Sc₈Te (P6̄2m, #189) / PBEsol + spin-orbit coupling / temperature coefficient of resistivity at 300 K 0.36 % per K / electrical resistivity at 77 K 16 μΩ·cm / 300 K resistivity of a 8 nm line along the most conductive of the three axes 51 μΩ·cm / electronic mean free path λ at T = 300 K weighted by contribution to the current 2.2 nm / transport relaxation time τtr (Drude model, 300 K) 9.3 fs / κel at 300 K from the Wiedemann–Franz relation 7.4 W/m·K
YAuAl₃ (I4mm, #107) / r2SCAN / temperature coefficient of resistivity at 300 K 0.37 % per K / electrical resistivity at 77 K 2.9 μΩ·cm / 300 K resistivity of a 8 nm line along the most conductive of the three axes 44 μΩ·cm / electronic mean free path λ at T = 300 K weighted by contribution to the current 14 nm / transport relaxation time τtr (Drude model, 300 K) 15 fs / κel at 300 K from the Wiedemann–Franz relation 42 W/m·K
La₂Ru₂Zn₃ (C2/m, #12) / r2SCAN / temperature coefficient of resistivity at 300 K 0.34 % per K / electrical resistivity at 77 K 19 μΩ·cm / 300 K resistivity of a 8 nm line along the most conductive of the three axes 57 μΩ·cm / electronic mean free path λ at T = 300 K weighted by contribution to the current 2.9 nm / transport relaxation time τtr (Drude model, 300 K) 7.1 fs / κel at 300 K from the Wiedemann–Franz relation 8.4 W/m·K
TbIr₂Si₂ (I4/mmm, #139) / r2SCAN / temperature coefficient of resistivity at 300 K 0.38 % per K / electrical resistivity at 77 K 2.9 μΩ·cm / 300 K resistivity of a 8 nm line along the most conductive of the three axes 22 μΩ·cm / electronic mean free path λ at T = 300 K weighted by contribution to the current 10 nm / transport relaxation time τtr (Drude model, 300 K) 13 fs / κel at 300 K from the Wiedemann–Franz relation 39 W/m·K
Mo₃NiB₃ (Cmcm, #63) / r2SCAN / temperature coefficient of resistivity at 300 K 0.43 % per K / electrical resistivity at 77 K 1.8 μΩ·cm / 300 K resistivity of a 8 nm line along the most conductive of the three axes 34 μΩ·cm / electronic mean free path λ at T = 300 K weighted by contribution to the current 6.8 nm / transport relaxation time τtr (Drude model, 300 K) 14 fs / κel at 300 K from the Wiedemann–Franz relation 31 W/m·K
full-Heusler Ni₂HfSn (Fm3̄m, #225) / r2SCAN / temperature coefficient of resistivity at 300 K 0.35 % per K / electrical resistivity at 77 K 7.7 μΩ·cm / 300 K resistivity of a 8 nm line along the most conductive of the three axes 51 μΩ·cm / electronic mean free path λ at T = 300 K weighted by contribution to the current 4.1 nm / transport relaxation time τtr (Drude model, 300 K) 7.6 fs / κel at 300 K from the Wiedemann–Franz relation 20 W/m·K
Heusler ScNi2Sn (Fm-3m) / r2SCAN / temperature coefficient of resistivity at 300 K 0.35 % per K / electrical resistivity at 77 K 8.3 μΩ·cm / 300 K resistivity of a 8 nm line along the most conductive of the three axes 54 μΩ·cm / electronic mean free path λ at T = 300 K weighted by contribution to the current 3.7 nm / transport relaxation time τtr (Drude model, 300 K) 7.4 fs / κel at 300 K from the Wiedemann–Franz relation 17 W/m·K
Sc₄SbTe₃ (I4/mmm, #139) / PBEsol + spin-orbit coupling / temperature coefficient of resistivity at 300 K 0.35 % per K / electrical resistivity at 77 K 6.9 μΩ·cm / 300 K resistivity of a 8 nm line along the most conductive of the three axes 43 μΩ·cm / electronic mean free path λ at T = 300 K weighted by contribution to the current 4.1 nm / transport relaxation time τtr (Drude model, 300 K) 7.2 fs / κel at 300 K from the Wiedemann–Franz relation 19 W/m·K
Hf2InC MAX phase (P63/mmc) / PBEsol + spin-orbit coupling / temperature coefficient of resistivity at 300 K 0.38 % per K / electrical resistivity at 77 K 1.9 μΩ·cm / 300 K resistivity of a 8 nm line along the most conductive of the three axes 19 μΩ·cm / electronic mean free path λ at T = 300 K weighted by contribution to the current 16 nm / transport relaxation time τtr (Drude model, 300 K) 25 fs / κel at 300 K from the Wiedemann–Franz relation 59 W/m·K
HfPdPtAu (I-4m2) / PBEsol + spin-orbit coupling / temperature coefficient of resistivity at 300 K 0.35 % per K / electrical resistivity at 77 K 1.6 μΩ·cm / 300 K resistivity of a 8 nm line along the most conductive of the three axes 19 μΩ·cm / electronic mean free path λ at T = 300 K weighted by contribution to the current 18 nm / transport relaxation time τtr (Drude model, 300 K) 26 fs / κel at 300 K from the Wiedemann–Franz relation 82 W/m·K
ZrNbC₂ (R3̄m, #166) / r2SCAN / temperature coefficient of resistivity at 300 K 0.45 % per K / electrical resistivity at 77 K 2.1 μΩ·cm / 300 K resistivity of a 8 nm line along the most conductive of the three axes 35 μΩ·cm / electronic mean free path λ at T = 300 K weighted by contribution to the current 5.0 nm / transport relaxation time τtr (Drude model, 300 K) 6.6 fs / κel at 300 K from the Wiedemann–Franz relation 32 W/m·K
Ta₆RhIr (Pm3̄, #200) / PBEsol + spin-orbit coupling / temperature coefficient of resistivity at 300 K 0.36 % per K / electrical resistivity at 77 K 4.5 μΩ·cm / 300 K resistivity of a 8 nm line along the most conductive of the three axes 49 μΩ·cm / electronic mean free path λ at T = 300 K weighted by contribution to the current 6.9 nm / transport relaxation time τtr (Drude model, 300 K) 14 fs / κel at 300 K from the Wiedemann–Franz relation 27 W/m·K
Heusler ScCu₂In / r2SCAN / temperature coefficient of resistivity at 300 K 0.36 % per K / electrical resistivity at 77 K 2.5 μΩ·cm / 300 K resistivity of a 8 nm line along the most conductive of the three axes 25 μΩ·cm / electronic mean free path λ at T = 300 K weighted by contribution to the current 10 nm / transport relaxation time τtr (Drude model, 300 K) 14 fs / κel at 300 K from the Wiedemann–Franz relation 52 W/m·K
LaGe₅ (Immm, #71) / r2SCAN / temperature coefficient of resistivity at 300 K 0.35 % per K / electrical resistivity at 77 K 7.7 μΩ·cm / 300 K resistivity of a 8 nm line along the most conductive of the three axes 44 μΩ·cm / electronic mean free path λ at T = 300 K weighted by contribution to the current 3.5 nm / transport relaxation time τtr (Drude model, 300 K) 3.4 fs / κel at 300 K from the Wiedemann–Franz relation 20 W/m·K
La3Pt2CuIn3 (P-62m) / PBEsol + spin-orbit coupling / temperature coefficient of resistivity at 300 K 0.34 % per K / electrical resistivity at 77 K 8.7 μΩ·cm / 300 K resistivity of a 8 nm line along the most conductive of the three axes 28 μΩ·cm / electronic mean free path λ at T = 300 K weighted by contribution to the current 5.6 nm / transport relaxation time τtr (Drude model, 300 K) 11 fs / κel at 300 K from the Wiedemann–Franz relation 17 W/m·K
YRhB4 (Pbam) / PBEsol / temperature coefficient of resistivity at 300 K 0.50 % per K / electrical resistivity at 77 K 2.3 μΩ·cm / 300 K resistivity of a 8 nm line along the most conductive of the three axes 50 μΩ·cm / electronic mean free path λ at T = 300 K weighted by contribution to the current 6.7 nm / transport relaxation time τtr (Drude model, 300 K) 14 fs / κel at 300 K from the Wiedemann–Franz relation 19 W/m·K
La₂Cu₂GeSi (P6̄m2, #187) / r2SCAN / temperature coefficient of resistivity at 300 K 0.36 % per K / electrical resistivity at 77 K 9.8 μΩ·cm / 300 K resistivity of a 8 nm line along the most conductive of the three axes 81 μΩ·cm / electronic mean free path λ at T = 300 K weighted by contribution to the current 11 nm / transport relaxation time τtr (Drude model, 300 K) 20 fs / κel at 300 K from the Wiedemann–Franz relation 13 W/m·K
Heusler ScPd₂Sn (Fm3̄m, #225) / PBEsol + spin-orbit coupling / temperature coefficient of resistivity at 300 K 0.34 % per K / electrical resistivity at 77 K 12 μΩ·cm / 300 K resistivity of a 8 nm line along the most conductive of the three axes 70 μΩ·cm / electronic mean free path λ at T = 300 K weighted by contribution to the current 3.1 nm / transport relaxation time τtr (Drude model, 300 K) 4.8 fs / κel at 300 K from the Wiedemann–Franz relation 14 W/m·K
LaBiS (P4/nmm) / r2SCAN / temperature coefficient of resistivity at 300 K 0.35 % per K / electrical resistivity at 77 K 2.8 μΩ·cm / 300 K resistivity of a 8 nm line along the most conductive of the three axes 39 μΩ·cm / electronic mean free path λ at T = 300 K weighted by contribution to the current 20 nm / transport relaxation time τtr (Drude model, 300 K) 13 fs / κel at 300 K from the Wiedemann–Franz relation 50 W/m·K
Ho5S7 (C2/m) / r2SCAN / temperature coefficient of resistivity at 300 K 0.36 % per K / electrical resistivity at 77 K 12 μΩ·cm / 300 K resistivity of a 8 nm line along the most conductive of the three axes 57 μΩ·cm / electronic mean free path λ at T = 300 K weighted by contribution to the current 8.5 nm / transport relaxation time τtr (Drude model, 300 K) 13 fs / κel at 300 K from the Wiedemann–Franz relation 9.9 W/m·K
La₄Sb₃ (I4̄3d, #220) / PBEsol + spin-orbit coupling / temperature coefficient of resistivity at 300 K 0.34 % per K / electrical resistivity at 77 K 34 μΩ·cm / 300 K resistivity of a 8 nm line along the most conductive of the three axes 190 μΩ·cm / electronic mean free path λ at T = 300 K weighted by contribution to the current 1.7 nm / transport relaxation time τtr (Drude model, 300 K) 7.5 fs / κel at 300 K from the Wiedemann–Franz relation 4.5 W/m·K
HoPt (Pnma, #62) / r2SCAN / temperature coefficient of resistivity at 300 K 0.34 % per K / electrical resistivity at 77 K 4.2 μΩ·cm / 300 K resistivity of a 8 nm line along the most conductive of the three axes 31 μΩ·cm / electronic mean free path λ at T = 300 K weighted by contribution to the current 8.4 nm / transport relaxation time τtr (Drude model, 300 K) 15 fs / κel at 300 K from the Wiedemann–Franz relation 36 W/m·K
YAgSb₂ (P4/nmm, #129) / PBEsol + spin-orbit coupling / temperature coefficient of resistivity at 300 K 0.35 % per K / electrical resistivity at 77 K 4.2 μΩ·cm / 300 K resistivity of a 8 nm line along the most conductive of the three axes 42 μΩ·cm / electronic mean free path λ at T = 300 K weighted by contribution to the current 11 nm / transport relaxation time τtr (Drude model, 300 K) 11 fs / κel at 300 K from the Wiedemann–Franz relation 32 W/m·K
Hf₃Te₂ (I4/mmm, #139) / PBEsol + spin-orbit coupling / temperature coefficient of resistivity at 300 K 0.34 % per K / electrical resistivity at 77 K 14 μΩ·cm / 300 K resistivity of a 8 nm line along the most conductive of the three axes 68 μΩ·cm / electronic mean free path λ at T = 300 K weighted by contribution to the current 4.7 nm / transport relaxation time τtr (Drude model, 300 K) 8.6 fs / κel at 300 K from the Wiedemann–Franz relation 11 W/m·K
monoclinic Cu₆Sn₅ / PBEsol / temperature coefficient of resistivity at 300 K 0.35 % per K / electrical resistivity at 77 K 2.2 μΩ·cm / 300 K resistivity of a 8 nm line along the most conductive of the three axes 22 μΩ·cm / electronic mean free path λ at T = 300 K weighted by contribution to the current 12 nm / transport relaxation time τtr (Drude model, 300 K) 13 fs / κel at 300 K from the Wiedemann–Franz relation 65 W/m·K
Heusler ScPd2Al (Fm-3m) / r2SCAN / temperature coefficient of resistivity at 300 K 0.35 % per K / electrical resistivity at 77 K 4.2 μΩ·cm / 300 K resistivity of a 8 nm line along the most conductive of the three axes 26 μΩ·cm / electronic mean free path λ at T = 300 K weighted by contribution to the current 5.6 nm / transport relaxation time τtr (Drude model, 300 K) 7.0 fs / κel at 300 K from the Wiedemann–Franz relation 37 W/m·K
TaNbC₂ (P4/mmm, #123) / PBEsol + spin-orbit coupling / temperature coefficient of resistivity at 300 K 0.41 % per K / electrical resistivity at 77 K 2.1 μΩ·cm / 300 K resistivity of a 8 nm line along the most conductive of the three axes 21 μΩ·cm / electronic mean free path λ at T = 300 K weighted by contribution to the current 4.4 nm / transport relaxation time τtr (Drude model, 300 K) 4.9 fs / κel at 300 K from the Wiedemann–Franz relation 44 W/m·K
HfAu₃ (Pmmn, #59) / r2SCAN / temperature coefficient of resistivity at 300 K 0.34 % per K / electrical resistivity at 77 K 4.5 μΩ·cm / 300 K resistivity of a 8 nm line along the most conductive of the three axes 24 μΩ·cm / electronic mean free path λ at T = 300 K weighted by contribution to the current 7.2 nm / transport relaxation time τtr (Drude model, 300 K) 10 fs / κel at 300 K from the Wiedemann–Franz relation 35 W/m·K
YRu₂Ge₂ (I4/mmm, #139) / r2SCAN / temperature coefficient of resistivity at 300 K 0.36 % per K / electrical resistivity at 77 K 3.4 μΩ·cm / 300 K resistivity of a 8 nm line along the most conductive of the three axes 25 μΩ·cm / electronic mean free path λ at T = 300 K weighted by contribution to the current 7.9 nm / transport relaxation time τtr (Drude model, 300 K) 13 fs / κel at 300 K from the Wiedemann–Franz relation 36 W/m·K
LaPdSb₂ (P4/nmm, #129) / r2SCAN / temperature coefficient of resistivity at 300 K 0.34 % per K / electrical resistivity at 77 K 22 μΩ·cm / 300 K resistivity of a 8 nm line along the most conductive of the three axes 89 μΩ·cm / electronic mean free path λ at T = 300 K weighted by contribution to the current 2.6 nm / transport relaxation time τtr (Drude model, 300 K) 3.6 fs / κel at 300 K from the Wiedemann–Franz relation 7.6 W/m·K
ErZn₂ (Imma, #74) / r2SCAN / temperature coefficient of resistivity at 300 K 0.35 % per K / electrical resistivity at 77 K 5.5 μΩ·cm / 300 K resistivity of a 8 nm line along the most conductive of the three axes 32 μΩ·cm / electronic mean free path λ at T = 300 K weighted by contribution to the current 5.8 nm / transport relaxation time τtr (Drude model, 300 K) 9.1 fs / κel at 300 K from the Wiedemann–Franz relation 26 W/m·K
Nb₃Te (Pm3̄n, #223) / r2SCAN / temperature coefficient of resistivity at 300 K 0.37 % per K / electrical resistivity at 77 K 4.9 μΩ·cm / 300 K resistivity of a 8 nm line along the most conductive of the three axes 51 μΩ·cm / electronic mean free path λ at T = 300 K weighted by contribution to the current 4.0 nm / transport relaxation time τtr (Drude model, 300 K) 6.8 fs / κel at 300 K from the Wiedemann–Franz relation 22 W/m·K